Simulation summary

rev-vdW-DF2 run on amorphous SiO2 with a surface OH density of 4.1 nm⁻², band of the Si-O stretch of OH bonded to Si (mixed with the bend of OH bonded to Si; the highest in wavenumber of 3 such; one mode per cell) at the reacting site after the step O-H* + HfCl4 → O-HfCl3* + HCl, computational cell 1.5 nm² in area (remark: not checked against measurements; one small patch, and a learned potential made the glass; the product may have lower forms) finished: infrared intensity (per cell, field normal to the surface) = 60 km/mol